Calculations on the gas-phase reaction ZnMe(NEtMe) → ZnMe + NEtMe with PBE0-D3(BJ) (remark: not checked against measurements) yield a bond dissociation energy at 298 K (as an enthalpy) of 277.6 kJ mol⁻¹ and an entropy of reaction, ΔS_rxn (T = 298 K, P = 1 bar) of 164 J/(mol K).
Calculations on the gas-phase reaction GaHCl2 → GaCl2 + H with CCSD(T)//PBE0-D3(BJ) (remark: not checked against measurements) yield a bond dissociation energy at 298 K (as an enthalpy) of 330.9 kJ mol⁻¹.
With PBE0-D3(BJ), we obtain for the gas-phase reaction Mg(OMe)2 → Mg(OMe) + OMe (remark: not checked against measurements) a bond dissociation energy at 298 K (as an enthalpy) of 360.8 kJ mol⁻¹ and an entropy of reaction, ΔS_rxn (T = 298 K, P = 1 bar) of 150 J/(mol K).
Calculations on the gas-phase reaction SiH2(NCMe) → SiH2 + MeCN (NCMe: acetonitrile) with ωB97M(2)//PBE0-D3(BJ) (remark: not checked against measurements) yield a bond dissociation energy at 298 K (as an enthalpy) of 83.8 kJ mol⁻¹.